Relaxed structures from a DFT study of these cases:
- MoO2Cl2 adsorbed on a full inhibitor layer of butanethiol (bound by BuSH → C4H9S* + ½ H2; 5.6 per nm²) on bare TiN(100)
- the reaction [C4H9S]* + MoO2Cl2 → Cl* + [C4H9S]MoO2Cl at a full inhibitor layer of butanethiol (bound by BuSH → C4H9S* + ½ H2; 5.6 per nm²) on bare TiN(100)
- MoO2Cl2 adsorbed on a full inhibitor layer of butanethiol (bound by BuSH → C4H9S* + ½ H2; 5.6 per nm²), less one molecule per cell, on bare TiN(100)
- the reaction [C4H9S]* + MoO2Cl2 → Cl* + [C4H9S]MoO2Cl at a full inhibitor layer of butanethiol (bound by BuSH → C4H9S* + ½ H2; 5.6 per nm²), less one molecule per cell, on bare TiN(100)

They can include metastable forms and reference structures, such as a clean host or a free molecule. Learned potentials proposed many of the starting structures, and made any amorphous part.

A slab (C40Cl2H90MoN80O2S10Ti80), relaxed in r2SCAN+rVV10 with the first 80 atoms held:
305
Lattice="13.3585 0 0 0 13.3585 0 0 0 32.5" pbc="T T F"
N 0 0 6
N 6.679 0 6
Ti 4.676 0.668 6
Ti 11.355 0.668 6
N 2.672 1.336 6
N 9.351 1.336 6
Ti 0.668 2.004 6
Ti 7.347 2.004 6
N 5.343 2.672 6
N 12.023 2.672 6
Ti 3.34 3.34 6
Ti 10.019 3.34 6
N 1.336 4.008 6
N 8.015 4.008 6
Ti 6.011 4.676 6
Ti 12.691 4.676 6
N 4.008 5.343 6
N 10.687 5.343 6
Ti 2.004 6.011 6
Ti 8.683 6.011 6
N 0 6.679 6
N 6.679 6.679 6
Ti 4.676 7.347 6
Ti 11.355 7.347 6
N 2.672 8.015 6
N 9.351 8.015 6
Ti 0.668 8.683 6
Ti 7.347 8.683 6
N 5.343 9.351 6
N 12.023 9.351 6
Ti 3.34 10.019 6
Ti 10.019 10.019 6
N 1.336 10.687 6
N 8.015 10.687 6
Ti 6.011 11.355 6
Ti 12.691 11.355 6
N 4.008 12.023 6
N 10.687 12.023 6
Ti 2.004 12.691 6
Ti 8.683 12.691 6
Ti 0 0 8.112
Ti 6.679 0 8.112
N 4.676 0.668 8.112
N 11.355 0.668 8.112
Ti 2.672 1.336 8.112
Ti 9.351 1.336 8.112
N 0.668 2.004 8.112
N 7.347 2.004 8.112
Ti 5.343 2.672 8.112
Ti 12.023 2.672 8.112
N 3.34 3.34 8.112
N 10.019 3.34 8.112
Ti 1.336 4.008 8.112
Ti 8.015 4.008 8.112
N 6.011 4.676 8.112
N 12.691 4.676 8.112
Ti 4.008 5.343 8.112
Ti 10.687 5.343 8.112
N 2.004 6.011 8.112
N 8.683 6.011 8.112
Ti 0 6.679 8.112
Ti 6.679 6.679 8.112
N 4.676 7.347 8.112
N 11.355 7.347 8.112
Ti 2.672 8.015 8.112
Ti 9.351 8.015 8.112
N 0.668 8.683 8.112
N 7.347 8.683 8.112
Ti 5.343 9.351 8.112
Ti 12.023 9.351 8.112
N 3.34 10.019 8.112
N 10.019 10.019 8.112
Ti 1.336 10.687 8.112
Ti 8.015 10.687 8.112
N 6.011 11.355 8.112
N 12.691 11.355 8.112
Ti 4.008 12.023 8.112
Ti 10.687 12.023 8.112
N 2.004 12.691 8.112
N 8.683 12.691 8.112
Ti 4.661 0.66 10.236
Ti 11.367 0.674 10.224
Ti 0.654 1.996 10.236
Ti 7.359 2.01 10.223
Ti 3.351 3.346 10.223
Ti 10.005 3.332 10.236
Ti 5.998 4.668 10.236
Ti 12.702 4.681 10.224
Ti 1.99 6.004 10.236
Ti 8.695 6.017 10.224
Ti 11.341 7.34 10.236
Ti 4.687 7.353 10.223
Ti 0.68 8.689 10.224
Ti 7.333 8.675 10.236
Ti 3.325 10.011 10.237
Ti 10.031 10.024 10.223
Ti 12.677 11.347 10.236
Ti 6.023 11.36 10.223
Ti 2.015 12.696 10.223
Ti 8.669 12.683 10.236
N 6.673 0.009 10.266
N 2.665 1.345 10.266
N 9.355 1.325 10.269
N 5.347 2.661 10.269
N 12.016 2.681 10.266
N 1.34 3.997 10.269
N 8.009 4.016 10.266
N 10.691 5.333 10.27
N 4.001 5.352 10.266
N 6.684 6.668 10.269
N 13.352 6.688 10.267
N 2.676 8.005 10.269
N 9.345 8.024 10.266
N 12.027 9.34 10.269
N 5.337 9.36 10.266
N 1.329 10.696 10.267
N 8.019 10.676 10.269
N 4.011 12.012 10.269
N 10.68 12.031 10.266
N 0.004 13.348 10.269
N 4.605 0.635 12.291
N 11.416 0.699 12.255
N 0.598 1.971 12.292
N 7.407 2.034 12.256
N 9.95 3.307 12.293
N 3.4 3.37 12.254
N 5.942 4.643 12.293
N 12.75 4.706 12.256
N 1.935 5.979 12.294
N 8.743 6.041 12.255
N 11.286 7.314 12.294
N 4.736 7.378 12.254
N 7.278 8.65 12.293
N 0.728 8.713 12.256
N 3.27 9.986 12.294
N 10.079 10.049 12.256
N 12.621 11.322 12.293
N 6.071 11.385 12.255
N 2.063 12.721 12.257
N 8.612 12.657 12.29
Ti 6.671 0.022 12.374
Ti 9.365 1.314 12.371
Ti 2.664 1.357 12.375
Ti 5.357 2.651 12.372
Ti 12.015 2.694 12.377
Ti 1.35 3.986 12.373
Ti 8.008 4.029 12.376
Ti 10.701 5.321 12.373
Ti 4 5.365 12.376
Ti 6.694 6.656 12.372
Ti 13.351 6.702 12.377
Ti 2.686 7.993 12.372
Ti 9.343 8.036 12.376
Ti 12.037 9.328 12.373
Ti 5.336 9.373 12.376
Ti 1.327 10.71 12.377
Ti 8.029 10.664 12.371
Ti 4.021 12 12.372
Ti 10.679 12.044 12.374
Ti 0.014 13.337 12.373
S 10.266 0.077 14.5
S 6.255 1.42 14.504
S 2.261 2.755 14.504
S 11.614 4.083 14.511
S 7.61 5.419 14.51
S 3.603 6.762 14.508
S 12.947 8.096 14.511
S 8.94 9.425 14.508
S 4.932 10.769 14.509
S 0.918 12.107 14.512
H 4.071 0.61 15.15
H 8.083 12.606 15.118
H 0.084 1.943 15.172
H 9.441 3.259 15.174
H 5.435 4.598 15.169
H 1.425 5.947 15.166
H 10.769 7.277 15.165
H 6.762 8.605 15.161
H 2.753 9.953 15.161
H 12.095 11.294 15.16
C 9.029 12.762 15.65
C 5.025 0.755 15.668
C 1.043 2.09 15.682
C 10.399 3.407 15.686
C 6.391 4.748 15.683
C 2.381 6.096 15.68
C 11.724 7.426 15.681
C 7.717 8.755 15.677
C 3.707 10.103 15.678
C 13.047 11.446 15.68
H 1.404 1.104 15.983
H 10.764 2.42 15.98
H 6.755 3.763 15.983
H 2.743 5.111 15.983
H 12.086 6.44 15.982
H 8.079 7.769 15.978
H 4.069 9.118 15.982
H 0.048 10.462 15.989
H 9.391 11.78 15.96
H 5.382 13.127 15.97
H 8.414 1.272 16.51
H 4.426 2.621 16.545
H 7.124 10.622 16.55
H 3.117 11.975 16.548
H 12.46 13.324 16.54
H 0.467 3.964 16.553
H 9.809 5.269 16.575
H 5.804 6.617 16.56
H 1.796 7.968 16.551
H 11.134 9.295 16.557
C 8.84 0.322 16.846
C 4.863 1.672 16.872
C 0.892 3.011 16.883
C 10.238 4.314 16.896
C 6.228 5.663 16.888
C 2.219 7.015 16.881
C 11.559 8.341 16.885
C 7.552 9.671 16.88
C 3.541 11.021 16.88
C 12.875 12.368 16.878
H 9.821 0.55 17.279
H 5.854 1.904 17.278
H 1.886 3.232 17.289
H 11.229 4.536 17.311
H 7.218 5.882 17.306
H 3.209 7.235 17.299
H 12.547 8.563 17.304
H 8.541 9.896 17.296
H 4.529 11.243 17.299
H 0.502 12.586 17.306
H 1.672 10.19 17.547
H 10.998 11.543 17.526
H 6.974 12.823 17.497
H 3.012 0.825 17.569
H 12.386 2.196 17.587
H 8.381 3.461 17.566
H 4.361 4.827 17.553
H 0.351 6.186 17.552
H 9.692 7.506 17.553
H 5.69 8.832 17.555
C 7.957 13.061 17.922
C 4.007 1.052 17.97
C 0.027 2.41 17.984
C 9.369 3.69 17.983
C 5.351 5.048 17.972
C 1.343 6.403 17.968
C 10.683 7.726 17.97
C 6.68 9.057 17.969
C 2.662 10.41 17.965
C 11.981 11.766 17.957
H 8.39 12.105 18.234
H 4.44 0.089 18.261
H 0.444 1.441 18.282
H 9.803 2.731 18.285
H 5.773 4.083 18.271
H 1.762 5.436 18.264
H 11.104 6.76 18.267
H 7.106 8.094 18.268
H 3.083 9.445 18.265
H 12.397 10.803 18.27
H 11.402 0.283 18.9
H 7.319 1.549 18.884
H 12.844 4.28 18.947
H 4.787 6.911 18.939
H 0.771 8.26 18.943
H 10.109 9.585 18.943
H 6.095 10.914 18.936
H 2.082 12.269 18.932
H 3.437 2.907 18.95
H 8.791 5.549 18.952
C 7.797 0.599 19.138
C 3.876 1.938 19.202
C 13.269 3.307 19.209
C 9.218 4.576 19.211
C 5.203 5.935 19.201
C 1.201 7.288 19.198
C 10.539 8.613 19.199
C 6.535 9.948 19.195
C 2.516 11.3 19.192
C 11.817 12.668 19.173
H 8.778 0.835 19.556
H 4.852 2.126 19.655
H 0.893 3.489 19.654
H 10.186 4.753 19.686
H 6.171 6.108 19.678
H 2.174 7.473 19.662
H 11.511 8.799 19.664
H 7.507 10.145 19.656
H 3.487 11.489 19.657
H 12.78 12.853 19.658
H 7.202 0.119 19.919
H 4.544 5.478 19.942
H 0.558 6.823 19.948
H 9.895 8.15 19.949
H 5.898 9.482 19.95
H 1.872 10.836 19.942
H 11.151 12.222 19.915
H 3.242 1.471 19.959
H 12.629 2.857 19.968
H 8.567 4.111 19.955
O 10.572 2.009 21.053
O 9.481 13.059 22.064
Mo 9.648 1.358 22.308
Cl 7.613 2.354 22.355
Cl 10.68 1.733 24.281

A slab (C40Cl2H90MoN80O2S10Ti80), relaxed in r2SCAN+rVV10 with the first 80 atoms held:
305
Lattice="13.3585 0 0 0 13.3585 0 0 0 32.5" pbc="T T F"
N 0 0 6
N 6.679 0 6
Ti 4.676 0.668 6
Ti 11.355 0.668 6
N 2.672 1.336 6
N 9.351 1.336 6
Ti 0.668 2.004 6
Ti 7.347 2.004 6
N 5.343 2.672 6
N 12.023 2.672 6
Ti 3.34 3.34 6
Ti 10.019 3.34 6
N 1.336 4.008 6
N 8.015 4.008 6
Ti 6.011 4.676 6
Ti 12.691 4.676 6
N 4.008 5.343 6
N 10.687 5.343 6
Ti 2.004 6.011 6
Ti 8.683 6.011 6
N 0 6.679 6
N 6.679 6.679 6
Ti 4.676 7.347 6
Ti 11.355 7.347 6
N 2.672 8.015 6
N 9.351 8.015 6
Ti 0.668 8.683 6
Ti 7.347 8.683 6
N 5.343 9.351 6
N 12.023 9.351 6
Ti 3.34 10.019 6
Ti 10.019 10.019 6
N 1.336 10.687 6
N 8.015 10.687 6
Ti 6.011 11.355 6
Ti 12.691 11.355 6
N 4.008 12.023 6
N 10.687 12.023 6
Ti 2.004 12.691 6
Ti 8.683 12.691 6
Ti 0 0 8.112
Ti 6.679 0 8.112
N 4.676 0.668 8.112
N 11.355 0.668 8.112
Ti 2.672 1.336 8.112
Ti 9.351 1.336 8.112
N 0.668 2.004 8.112
N 7.347 2.004 8.112
Ti 5.343 2.672 8.112
Ti 12.023 2.672 8.112
N 3.34 3.34 8.112
N 10.019 3.34 8.112
Ti 1.336 4.008 8.112
Ti 8.015 4.008 8.112
N 6.011 4.676 8.112
N 12.691 4.676 8.112
Ti 4.008 5.343 8.112
Ti 10.687 5.343 8.112
N 2.004 6.011 8.112
N 8.683 6.011 8.112
Ti 0 6.679 8.112
Ti 6.679 6.679 8.112
N 4.676 7.347 8.112
N 11.355 7.347 8.112
Ti 2.672 8.015 8.112
Ti 9.351 8.015 8.112
N 0.668 8.683 8.112
N 7.347 8.683 8.112
Ti 5.343 9.351 8.112
Ti 12.023 9.351 8.112
N 3.34 10.019 8.112
N 10.019 10.019 8.112
Ti 1.336 10.687 8.112
Ti 8.015 10.687 8.112
N 6.011 11.355 8.112
N 12.691 11.355 8.112
Ti 4.008 12.023 8.112
Ti 10.687 12.023 8.112
N 2.004 12.691 8.112
N 8.683 12.691 8.112
Ti 4.662 0.661 10.235
Ti 11.366 0.674 10.224
Ti 0.655 1.997 10.236
Ti 7.358 2.009 10.225
Ti 3.35 3.345 10.224
Ti 10.006 3.333 10.236
Ti 5.998 4.669 10.236
Ti 12.701 4.681 10.225
Ti 1.991 6.005 10.236
Ti 8.694 6.017 10.225
Ti 11.342 7.34 10.236
Ti 4.686 7.353 10.225
Ti 0.679 8.688 10.225
Ti 7.334 8.676 10.236
Ti 3.326 10.012 10.236
Ti 10.03 10.024 10.225
Ti 12.678 11.348 10.236
Ti 6.022 11.36 10.225
Ti 2.014 12.696 10.225
Ti 8.67 12.684 10.236
N 6.673 0.008 10.267
N 2.665 1.344 10.267
N 9.354 1.326 10.269
N 5.346 2.662 10.269
N 12.017 2.68 10.267
N 1.339 3.998 10.269
N 8.009 4.015 10.267
N 10.69 5.334 10.269
N 4.001 5.351 10.267
N 6.682 6.67 10.269
N 13.352 6.687 10.267
N 2.675 8.006 10.269
N 9.345 8.023 10.267
N 12.026 9.342 10.269
N 5.337 9.359 10.267
N 1.33 10.694 10.267
N 8.018 10.677 10.269
N 4.01 12.013 10.269
N 10.681 12.03 10.266
N 0.003 13.349 10.269
N 4.605 0.636 12.29
N 11.415 0.699 12.257
N 0.599 1.972 12.292
N 7.406 2.034 12.259
N 9.951 3.307 12.292
N 3.398 3.37 12.257
N 5.943 4.644 12.293
N 12.749 4.706 12.258
N 1.936 5.98 12.294
N 8.742 6.041 12.258
N 11.287 7.315 12.293
N 4.734 7.377 12.257
N 0.726 8.713 12.258
N 7.279 8.651 12.292
N 3.271 9.987 12.293
N 10.077 10.049 12.258
N 12.622 11.323 12.292
N 6.069 11.385 12.258
N 2.062 12.721 12.258
N 8.613 12.658 12.291
Ti 6.669 0.023 12.377
Ti 9.365 1.313 12.372
Ti 2.662 1.359 12.377
Ti 5.356 2.65 12.373
Ti 12.014 2.694 12.379
Ti 1.349 3.986 12.374
Ti 8.006 4.03 12.378
Ti 10.7 5.32 12.374
Ti 3.998 5.366 12.378
Ti 6.693 6.656 12.373
Ti 13.349 6.702 12.379
Ti 2.685 7.993 12.374
Ti 9.342 8.037 12.378
Ti 12.036 9.328 12.374
Ti 5.334 9.374 12.378
Ti 1.326 10.71 12.379
Ti 8.028 10.664 12.373
Ti 4.02 12 12.373
Ti 10.678 12.045 12.376
Ti 0.014 13.336 12.374
S 10.273 0.079 14.505
S 6.255 1.422 14.509
S 2.26 2.759 14.511
S 11.614 4.087 14.515
S 7.609 5.423 14.514
S 3.603 6.762 14.514
S 12.95 8.099 14.516
S 8.941 9.427 14.514
S 4.934 10.77 14.514
S 0.922 12.108 14.516
H 8.09 12.611 15.125
H 4.066 0.622 15.155
H 0.083 1.947 15.179
H 9.438 3.272 15.179
H 5.431 4.612 15.179
H 1.426 5.95 15.179
H 10.771 7.286 15.177
H 6.763 8.611 15.173
H 2.756 9.957 15.173
H 12.099 11.3 15.17
C 5.022 0.76 15.674
C 1.042 2.092 15.689
C 10.397 3.414 15.69
C 6.39 4.754 15.689
C 2.384 6.095 15.69
C 11.729 7.432 15.69
C 7.72 8.758 15.686
C 3.712 10.104 15.687
C 13.054 11.448 15.688
C 9.036 12.765 15.656
H 1.403 1.105 15.987
H 10.758 2.426 15.984
H 6.749 3.765 15.984
H 2.744 5.108 15.989
H 12.088 6.445 15.991
H 8.081 7.771 15.985
H 4.072 9.117 15.988
H 0.053 10.462 15.994
H 9.396 11.782 15.966
H 5.373 13.129 15.972
H 8.436 1.28 16.513
H 4.431 2.627 16.554
H 0.47 3.966 16.566
H 9.825 5.284 16.576
H 5.816 6.622 16.577
H 1.81 7.969 16.567
H 11.151 9.305 16.566
H 7.135 10.627 16.561
H 3.134 11.977 16.562
H 12.478 13.328 16.551
C 8.848 0.325 16.852
C 4.865 1.676 16.879
C 0.888 3.009 16.893
C 10.242 4.324 16.9
C 6.238 5.665 16.898
C 2.227 7.011 16.895
C 11.569 8.348 16.894
C 7.56 9.674 16.89
C 3.551 11.02 16.891
C 12.888 12.37 16.887
H 9.826 0.541 17.297
H 5.858 1.903 17.283
H 1.88 3.222 17.309
H 11.233 4.535 17.319
H 7.23 5.877 17.314
H 3.218 7.223 17.315
H 12.559 8.563 17.315
H 8.551 9.895 17.305
H 4.541 11.234 17.312
H 0.517 12.58 17.315
H 11.005 11.557 17.535
H 6.964 12.842 17.471
H 3.01 0.84 17.578
H 12.374 2.193 17.57
H 8.369 3.5 17.562
H 4.369 4.838 17.572
H 0.352 6.191 17.558
H 9.695 7.527 17.557
H 5.694 8.845 17.568
H 1.676 10.201 17.553
C 7.942 13.071 17.913
C 4.008 1.057 17.978
C 0.01 2.402 17.982
C 9.361 3.712 17.982
C 5.363 5.048 17.984
C 1.344 6.401 17.977
C 10.686 7.738 17.977
C 6.687 9.062 17.98
C 2.667 10.411 17.973
C 11.991 11.77 17.964
H 8.361 12.111 18.234
H 4.435 0.089 18.263
H 0.423 1.432 18.277
H 9.776 2.744 18.284
H 5.781 4.077 18.272
H 1.756 5.43 18.272
H 11.099 6.768 18.273
H 7.108 8.095 18.276
H 3.081 9.44 18.269
H 12.4 10.801 18.272
H 11.423 0.282 18.925
H 7.323 1.575 18.857
H 2.104 12.271 18.949
H 3.456 2.912 18.969
H 12.823 4.267 18.955
H 8.822 5.583 18.952
H 4.807 6.901 18.976
H 0.782 8.259 18.955
H 10.126 9.6 18.953
H 6.118 10.921 18.954
C 7.765 0.612 19.125
C 3.889 1.939 19.214
C 13.239 3.29 19.213
C 9.222 4.599 19.212
C 5.233 5.925 19.222
C 1.205 7.284 19.209
C 10.546 8.623 19.208
C 6.552 9.951 19.209
C 2.528 11.296 19.204
C 11.838 12.665 19.187
H 8.739 0.823 19.575
H 4.869 2.118 19.665
H 0.856 3.462 19.675
H 10.191 4.75 19.695
H 6.209 6.1 19.683
H 2.178 7.461 19.677
H 11.518 8.799 19.678
H 7.526 10.139 19.668
H 3.5 11.474 19.672
H 12.804 12.843 19.669
H 7.129 0.148 19.882
H 8.553 4.149 19.949
H 11.177 12.212 19.929
H 3.257 1.473 19.973
H 12.585 2.836 19.96
H 4.59 5.458 19.972
H 0.556 6.821 19.956
H 9.895 8.163 19.954
H 5.913 9.487 19.964
H 1.879 10.835 19.952
O 10.411 1.973 21.115
Cl 7.359 2.437 22.162
Cl 9.169 12.557 22.284
Mo 9.391 1.452 22.354
O 10.073 1.887 23.826

A slab (C40Cl2H90MoN80O2S10Ti80), relaxed in r2SCAN+rVV10 with the first 80 atoms held:
305
Lattice="13.3585 0 0 0 13.3585 0 0 0 32.5" pbc="T T F"
N 0 0 6
N 6.679 0 6
Ti 4.676 0.668 6
Ti 11.355 0.668 6
N 2.672 1.336 6
N 9.351 1.336 6
Ti 0.668 2.004 6
Ti 7.347 2.004 6
N 5.343 2.672 6
N 12.023 2.672 6
Ti 3.34 3.34 6
Ti 10.019 3.34 6
N 1.336 4.008 6
N 8.015 4.008 6
Ti 6.011 4.676 6
Ti 12.691 4.676 6
N 4.008 5.343 6
N 10.687 5.343 6
Ti 2.004 6.011 6
Ti 8.683 6.011 6
N 0 6.679 6
N 6.679 6.679 6
Ti 4.676 7.347 6
Ti 11.355 7.347 6
N 2.672 8.015 6
N 9.351 8.015 6
Ti 0.668 8.683 6
Ti 7.347 8.683 6
N 5.343 9.351 6
N 12.023 9.351 6
Ti 3.34 10.019 6
Ti 10.019 10.019 6
N 1.336 10.687 6
N 8.015 10.687 6
Ti 6.011 11.355 6
Ti 12.691 11.355 6
N 4.008 12.023 6
N 10.687 12.023 6
Ti 2.004 12.691 6
Ti 8.683 12.691 6
Ti 0 0 8.112
Ti 6.679 0 8.112
N 4.676 0.668 8.112
N 11.355 0.668 8.112
Ti 2.672 1.336 8.112
Ti 9.351 1.336 8.112
N 0.668 2.004 8.112
N 7.347 2.004 8.112
Ti 5.343 2.672 8.112
Ti 12.023 2.672 8.112
N 3.34 3.34 8.112
N 10.019 3.34 8.112
Ti 1.336 4.008 8.112
Ti 8.015 4.008 8.112
N 6.011 4.676 8.112
N 12.691 4.676 8.112
Ti 4.008 5.343 8.112
Ti 10.687 5.343 8.112
N 2.004 6.011 8.112
N 8.683 6.011 8.112
Ti 0 6.679 8.112
Ti 6.679 6.679 8.112
N 4.676 7.347 8.112
N 11.355 7.347 8.112
Ti 2.672 8.015 8.112
Ti 9.351 8.015 8.112
N 0.668 8.683 8.112
N 7.347 8.683 8.112
Ti 5.343 9.351 8.112
Ti 12.023 9.351 8.112
N 3.34 10.019 8.112
N 10.019 10.019 8.112
Ti 1.336 10.687 8.112
Ti 8.015 10.687 8.112
N 6.011 11.355 8.112
N 12.691 11.355 8.112
Ti 4.008 12.023 8.112
Ti 10.687 12.023 8.112
N 2.004 12.691 8.112
N 8.683 12.691 8.112
Ti 4.661 0.652 10.225
Ti 11.38 0.675 10.238
Ti 0.671 1.998 10.237
Ti 7.366 1.999 10.222
Ti 3.312 3.338 10.221
N 1.334 3.994 10.237
Ti 6 4.678 10.229
Ti 1.974 6.006 10.214
Ti 8.696 6.016 10.222
N 13.352 6.682 10.234
Ti 4.673 7.348 10.209
Ti 11.369 7.348 10.224
Ti 0.655 8.683 10.226
Ti 7.324 8.672 10.23
N 12.025 9.349 10.245
Ti 3.317 10.019 10.244
Ti 10.048 10.019 10.219
Ti 12.688 11.343 10.228
Ti 6.026 11.373 10.218
Ti 2.011 12.707 10.228
Ti 8.675 12.684 10.228
N 6.679 0.007 10.253
N 2.672 1.338 10.256
N 9.363 1.331 10.288
N 5.34 2.665 10.265
N 12.024 2.674 10.27
Ti 10.031 3.339 10.251
N 8.016 4.011 10.271
N 3.994 5.344 10.262
N 10.692 5.344 10.263
N 6.679 6.668 10.261
N 2.664 8.012 10.27
N 9.345 8.024 10.265
N 5.332 9.363 10.26
N 1.33 10.691 10.288
N 8.021 10.674 10.263
N 4.01 12.009 10.275
N 10.685 12.029 10.255
N 0.008 13.352 10.284
Ti 12.692 4.664 10.368
N 1.976 5.993 12.218
N 8.711 6.056 12.243
N 4.721 7.375 12.217
N 6.079 11.387 12.241
N 12.638 11.351 12.248
N 2.063 12.706 12.245
N 4.677 0.649 12.279
N 11.395 0.659 12.252
N 0.687 1.954 12.348
N 7.381 2.035 12.263
Ti 5.334 2.667 12.283
N 3.363 3.369 12.283
N 5.916 4.642 12.263
N 11.333 7.367 12.266
N 7.253 8.635 12.263
N 0.699 8.694 12.313
N 3.26 9.983 12.305
N 10.069 10.047 12.259
N 8.629 12.653 12.269
Ti 9.348 1.277 12.373
N 9.992 3.344 12.377
Ti 8.014 4.014 12.379
N 12.704 4.687 12.358
Ti 3.985 5.365 12.385
Ti 10.663 5.38 12.41
Ti 6.673 6.638 12.375
Ti 2.696 8.001 12.369
Ti 9.322 8.044 12.369
Ti 5.33 9.365 12.365
Ti 1.311 10.707 12.416
Ti 8.018 10.669 12.353
Ti 4.031 11.998 12.387
Ti 10.692 12.023 12.401
Ti 0.029 13.335 12.419
Ti 6.687 0.02 12.455
Ti 2.705 1.322 12.55
Ti 11.98 2.675 12.498
Ti 1.342 3.969 12.456
Ti 12.006 9.35 12.513
Ti 0.036 6.714 12.56
O 0.113 6.51 14.327
O 1.348 3.985 14.372
Mo 12.975 4.622 14.435
S 8.823 9.352 14.449
S 7.513 5.306 14.477
S 3.783 6.815 14.512
S 4.959 10.79 14.469
S 0.956 12.258 14.568
S 10.401 13.095 14.562
S 6.852 1.021 14.666
S 12.586 9.135 14.733
S 3.389 1.523 14.774
Cl 10.685 5.73 14.786
S 11.889 2.534 14.94
H 6.661 8.44 15.08
H 5.359 4.396 15.167
H 2.77 10.058 15.199
H 8.375 12.092 15.388
H 1.137 1.868 15.597
C 6.34 4.543 15.636
C 7.622 8.597 15.585
H 12.236 11.642 15.619
H 9.714 1.952 15.689
H 9.949 3.705 15.698
H 1.87 5.916 15.666
C 3.748 10.188 15.677
H 8.022 7.612 15.838
C 9.373 12.247 15.802
H 5.124 13.201 15.801
H 6.747 3.554 15.862
H 10.707 8.228 15.888
H 9.809 11.259 15.947
C 10.393 2.753 15.984
C 2.879 6.173 15.959
H 4.095 9.201 15.983
C 13.257 11.759 15.976
C 6.108 0.191 16.106
C 2.097 1.626 16.051
H 3.394 5.25 16.238
C 11.506 8.909 16.176
H 0.272 10.774 16.256
H 2.04 0.601 16.413
H 11.053 9.873 16.424
H 6.707 12.675 16.365
H 7.001 10.406 16.559
H 3.214 12.078 16.552
H 5.664 6.3 16.67
Cl 13.184 4.893 16.833
C 7.462 9.451 16.833
H 5.431 2.033 16.942
H 2.215 3.596 16.894
C 6.255 5.406 16.889
H 2.226 8.008 16.852
C 3.662 11.13 16.871
H 12.829 0.278 16.953
H 8.804 0.6 16.972
H 7.261 5.755 17.138
C 2.865 7.159 17.118
H 12.735 7.402 17.078
C 9.354 13.023 17.107
C 2.411 2.568 17.202
H 8.455 9.679 17.234
H 4.676 11.363 17.212
C 13.294 12.672 17.186
C 5.989 1.154 17.275
H 3.873 7.558 17.278
H 9.527 5.229 17.373
C 12.275 8.353 17.359
H 10.381 13.301 17.351
H 3.468 2.495 17.472
C 10.72 2.707 17.469
H 5.652 8.511 17.506
H 0.967 12.881 17.471
H 6.981 1.511 17.573
H 13.088 9.032 17.643
H 11.611 3.301 17.669
H 1.868 10.271 17.696
H 10.948 1.682 17.759
H 8.604 2.915 17.896
H 4.685 4.3 17.87
C 6.637 8.763 17.912
C 2.883 10.519 18.028
H 0.509 2.128 18.101
C 5.691 4.669 18.096
H 11.59 11.709 18.107
H 7.756 11.928 18.057
H 4.271 0.239 18.166
H 10.513 7.491 18.225
H 7.111 7.811 18.168
C 9.562 3.262 18.304
H 6.304 3.783 18.287
H 1.354 6.177 18.27
H 3.351 9.569 18.292
C 8.771 12.257 18.288
C 1.555 2.209 18.416
C 9.585 4.784 18.37
C 2.376 6.526 18.416
C 12.606 12.013 18.381
C 5.283 0.524 18.469
C 11.334 8.144 18.543
H 9.353 11.343 18.452
H 2.972 5.632 18.621
H 13.137 11.086 18.627
H 5.791 12.95 18.744
H 1.85 1.212 18.765
H 10.517 5.128 18.823
H 10.875 9.103 18.821
H 8.753 5.172 18.963
H 5.968 10.545 18.959
H 2.374 12.369 19.057
H 5.09 6.453 19.175
C 6.47 9.598 19.173
H 9.626 2.853 19.318
H 1.212 4.156 19.287
C 5.655 5.536 19.348
C 2.824 11.396 19.27
H 12.065 0.5 19.393
H 8.17 0.644 19.421
H 4.663 2.354 19.452
H 12.521 6.595 19.477
H 1.772 8.322 19.473
C 1.651 3.198 19.567
C 2.423 7.457 19.619
H 7.439 9.832 19.622
C 12.572 12.915 19.608
C 8.756 13.092 19.561
C 5.21 1.439 19.684
H 6.663 5.825 19.656
C 12.037 7.537 19.748
H 3.823 11.579 19.671
H 9.765 0.034 19.848
H 3.433 7.833 19.809
H 2.689 3.377 19.86
H 5.874 9.07 19.921
H 0.225 13.161 19.939
H 6.207 1.73 20.025
H 12.811 8.208 20.13
H 2.231 10.923 20.056
H 5.188 5.01 20.184
H 1.119 2.827 20.446
H 12.056 12.435 20.442
H 8.318 12.54 20.396
H 4.7 0.95 20.517
H 2.087 6.94 20.521
H 11.338 7.337 20.563
